First-principles data

HISS predicts that the (001) CuMnBiSe3 surface (P21/m) (16.5 Å thick film) (remark: not the ground state) has a calculated band gap of 0.99 eV. DFT-LDA gives the (10-10) surface of Rb2NaRhCl6 (P-3m1) (6.0 Å film) a conduction band minimum below the vacuum level of 3.61 eV. r2SCAN+rVV10 gives the (100) Ti3Ga surface (Pmmn) (6.9 Å thick film) an electronic DOS in a window of about ±0.2 eV centered on the Fermi energy of 1.251 states/eV per atom. DFT (PBEsol) predicts that a V_B^{×} center (site 2 of 5) in LiB6C (Amm2) (64-atom host supercell) (remark: doubtful: the moment doesn't fit the electron count, so bands are partly filled on this k-mesh) has a total magnetic moment per cell of 0.853 μB and a largest on-site spin moment of 0.156 μB. PBE0 gives SrN6 (Fddd) a calculated largest gap near E_F of 5.754 eV and a calculated energy gap between occupied and unoccupied states of 5.754 eV. PBEsol+DMFT predicts that Co3NiO8 (R-3m) has a highest long-lived on-site d-electron moment in the paramagnetic (PM) phase of 0.677 μB, a largest instantaneous d-electron local moment of 1.558 μB and a m*/m_band of 1.867. HSE12s predicts that a Br_Te center (next to 3 Bi) in a sheet of BiSbSeTe2 (dopant: Br, 7.14%) has a largest on-site spin moment of 0.043 μB. r2SCAN meta-GGA predicts that zirconium ditelluride (C2/m) has a lattice parameter along the a axis of 11.45 Å, a lattice parameter b of 3.916 Å, a lattice parameter c of 8.538 Å, a mass density of 7.049 g cm⁻³, a mean nearest-neighbor separation of 2.939 Å and a conventional unit cell angle β of 121.5 °. In the lab, ZrTe2 (P-3m1) shows a density of 6.38 g/cm³. HSE06 hybrid DFT predicts that the (001) barium chromate surface (Cmcm) (11.9 Å thick film) has a conduction band minimum below the vacuum level of 3.88 eV. HSE06 hybrid DFT gives the (110) surface of KVCl6 (F-43m) (13.6 Å film) a mean nearest-neighbor separation of 2.365 Å, a film thickness (nucleus to nucleus) of 14.05 Å and a smallest interatomic separation of 2.170 Å. AM05 predicts that ScAg4 (I4/m) has an electronic DOS in a window of about ±0.2 eV centered on the Fermi energy of 0.362 states/eV per atom. HSE06 hybrid DFT gives the (101) surface of RuPt5Pd4 (P4/mmm) (10.8 Å film) (remark: doubtful: it includes the strain energy of another functional's geometry) a specific surface energy of 1.91 J m-2. PET-OMat-S (machine-learned potential) gives EuMg2SiGe (Cmcm) a bulk modulus K of 51 GPa. r2SCAN+SOC predicts that a Sn_Bi center (site 2 of 2) in Bi3Se4 (R-3m) (1 of 12 replaced) (remark: doubtful: it includes the strain energy of another functional's geometry) has a ΔE_sub of -0.50 eV. MS0 predicts that Ba2SrIrO6 (C2/m) has a largest on-site spin moment of 1.599 μB. DFT (PBEsol) gives the (110) VWPd4 surface (P4/mmm) (5.8 Å thick film) an E_vac − E_F of 4.78 eV. HSEsol gives the (10-10) Zr6Ga2Al surface (P-62m) (19.5 Å thick film) (remark: doubtful: it includes the strain energy of another functional's geometry) a specific surface energy of 2.09 J m-2. DFT (PBEsol) predicts that the (010) Na2AuCoO4 surface (Amm2) (9.0 Å thick film) (remark: not the ground state) has a specific surface energy of 0.24 J m-2. SevenNet-l3i5 (machine-learned potential) gives the (10-10) AlSiO3 surface (P-31m) (16.4 Å thick film) a specific surface energy of 1.23 J m-2. r2SCAN meta-GGA gives NbMo5PtAg (Pmm2) an electronic DOS in a window of about ±0.4 eV centered on the Fermi energy of 0.965 states/eV per atom. SevenNet-0 (machine-learned potential) predicts that Ir2Cu3Al3 (P3m1) has a cell volume per atom of 14.6 A^3/atom. HISS+SOC predicts that PbZnTe2 (P3m1) has an average electron effective mass of 0.11 m_e. PET-OMat-S (machine-learned potential) predicts that a V_Se^{×} center in Pb2SSe (P4/nmm) (pure-element reservoirs, 32-atom supercell) has a formation enthalpy of 2.14 eV. vdW-DF2 gives a Fe_Pt center (site 2 of 2) in Hf2Pt2Se3Te5 (P1) (1 of 4 replaced) an electronic DOS in a window of about ±0.4 eV centered on the Fermi energy of 0.337 states/eV per atom, a spin polarization near the Fermi level of -28.72 %, a total magnetic moment per cell of 1.557 μB and a largest on-site spin moment of 1.678 μB.